Calculated properties

| compound | symmetry | system | functional | result |
|---|---|---|---|---|
| Tl2SeS | P4/mbm, no. 127 | temperature: 300, bands: hse06, carriers: electrons, doping: 19 | AMSET without the carriers' screening of phonons (r2SCAN's bands fitted to HSE06's, with spin-orbit coupling) | electron mobility at 300 K (AMSET) 60 cm²/Vs; AMSET electron mobility along the second-best axis at 300 K 51 cm²/Vs; Fröhlich scattering fraction for electrons in the impurity-free crystal at 300 K 100 %; electron POP scattering rate at 300 K (undoped crystal) 105.3 per ps; μ_n from AMSET at 300 K and 10¹⁹ electrons/cm³ 54 cm²/Vs; n-type electrical conductivity from AMSET at a carrier density of 10¹⁹ cm⁻³ and T = 300 K 87 S/cm |
| Be3P2 | I-42d, no. 122 | temperature: 300, bands: hse06, carriers: electrons, doping: 19 | AMSET without the carriers' screening of phonons (r2SCAN's bands fitted to HSE06's, with spin-orbit coupling) | electron mobility at 300 K (AMSET) 586 cm²/Vs; AMSET electron mobility along the second-best axis at 300 K 757 cm²/Vs; Fröhlich scattering fraction for electrons in the impurity-free crystal at 300 K 81 %; electron POP scattering rate at 300 K (undoped crystal) 8.1 per ps; μ_n from AMSET at 300 K and 10¹⁹ electrons/cm³ 180 cm²/Vs; n-type electrical conductivity from AMSET at a carrier density of 10¹⁹ cm⁻³ and T = 300 K 289 S/cm |
| HgTe6 | C2, no. 5 | temperature: 300, carriers: electrons, doping: 19 | AMSET, without screening, in r2SCAN with spin-orbit coupling | electron mobility at 300 K (AMSET) 82 cm²/Vs; n-type Seebeck coefficient S (10¹⁹ cm⁻³, 300 K, AMSET) -343 μV K⁻¹; n-type PF_max at 300 K calculated with AMSET 38.8 μW/(cm K²) |
| cubic Li3Bi | Fm-3m, no. 225 | temperature: 300, bands: hse06, carriers: electrons, doping: 19 | AMSET without the carriers' screening of phonons (r2SCAN's bands fitted to HSE06's, with spin-orbit coupling) | electron mobility at 300 K (AMSET) 105 cm²/Vs; AMSET electron mobility along the second-best axis at 300 K 105 cm²/Vs; Fröhlich scattering fraction for electrons in the impurity-free crystal at 300 K 98 %; electron POP scattering rate at 300 K (undoped crystal) 49.5 per ps; μ_n from AMSET at 300 K and 10¹⁹ electrons/cm³ 80 cm²/Vs; n-type electrical conductivity from AMSET at a carrier density of 10¹⁹ cm⁻³ and T = 300 K 128 S/cm |
| anduoite (RuAs2) | - | temperature: 300, bands: hse06, carriers: electrons, doping: 19 | AMSET without the carriers' screening of phonons (r2SCAN's bands fitted to HSE06's, with spin-orbit coupling) | electron mobility at 300 K (AMSET) 144 cm²/Vs; AMSET electron mobility along the second-best axis at 300 K 177 cm²/Vs; Fröhlich scattering fraction for electrons in the impurity-free crystal at 300 K 97 %; electron POP scattering rate at 300 K (undoped crystal) 19.1 per ps; μ_n from AMSET at 300 K and 10¹⁹ electrons/cm³ 94 cm²/Vs; n-type electrical conductivity from AMSET at a carrier density of 10¹⁹ cm⁻³ and T = 300 K 151 S/cm |
| Mg4GeO6 | R-3m, no. 166 | temperature: 300, bands: hse06, carriers: electrons, doping: 19 | AMSET (r2SCAN's bands fitted to HSE06's, without spin-orbit coupling) | electron mobility at 300 K (AMSET) 47 cm²/Vs; AMSET electron mobility along the second-best axis at 300 K 45 cm²/Vs; Fröhlich scattering fraction for electrons in the impurity-free crystal at 300 K 99 %; electron POP scattering rate at 300 K (undoped crystal) 93.3 per ps; μ_n from AMSET at 300 K and 10¹⁹ electrons/cm³ 68 cm²/Vs; n-type electrical conductivity from AMSET at a carrier density of 10¹⁹ cm⁻³ and T = 300 K 108 S/cm |
| Zn2GeSiN4 | I-4, no. 82 | temperature: 300, carriers: electrons, doping: 19 | AMSET in r2SCAN with spin-orbit coupling | electron mobility at 300 K (AMSET) 642 cm²/Vs; n-type Seebeck coefficient S (10¹⁹ cm⁻³, 300 K, AMSET) -129 μV K⁻¹; n-type PF_max at 300 K calculated with AMSET 5.4 μW/(cm K²) |
| AuInO2 | R-3m, no. 166 | temperature: 300, carriers: electrons, doping: 19 | AMSET in r2SCAN with spin-orbit coupling | electron mobility at 300 K (AMSET) 161 cm²/Vs; n-type Seebeck coefficient S (10¹⁹ cm⁻³, 300 K, AMSET) -192 μV K⁻¹; n-type PF_max at 300 K calculated with AMSET 6.1 μW/(cm K²) |